Computed values

HSE gives oxygen interstitial (O_i) in amorphous In-Ga oxide with In:Ga = 1:5 (EF = Ec, μ = ½E(O2), O_a–O_b peroxo species when q = 0, r(O_a–Ga) = 1.99, 2.07 Å, r(O_b–Ga) = 1.88, 2.34 Å) (remark: a learned potential made the glass; not checked against measurements, and a related check on crystals missed; a single hole may be bound too weakly; one site in one model; a lower form of another sort isn't counted) a formation energy (charge -1) of -0.61 eV. RPBE//rev-vdW-DF2 gives Ru(10-15) slab with adsorbed atomic P (remark: the same calculation in rev-vdW-DF2 missed its lab check) a formation energy (against PH3(g) and H2(g)) of -2.50 eV. r2SCAN+rVV10//rev-vdW-DF2 predicts that SiH3 on N(CH3)2-precovered Mo(110) (4.5 N(CH3)2/nm²) (in-plane cell area 1.12 nm²) (remark: the same calculation in rev-vdW-DF2 missed its lab check on clean surfaces; the layer rearranges into a higher form than its reference, and a lower one may exist) has a formation energy (against SiH4(g) and H2(g)) of -1.76 eV and a change in adsorption energy from the clean surface (positive if weaker) of 0.61 eV. optB88-vdW//rev-vdW-DF2 gives C2H5 adsorbed on the mixed aluminum/scandium-terminated (111) face of Al3Sc already carrying 13.8 aluminum adatoms per square nanometer (in-plane cell area 1.16 nm²) (remark: the same calculation in rev-vdW-DF2 missed its lab check on clean surfaces) a formation energy (against CH4(g) and H2(g)) of 1.01 eV and a change in adsorption energy from the clean surface (positive if weaker) of 0.08 eV.